DFT results

[LDA] B2 RhMn: calculated energy band gap = 0.0 eV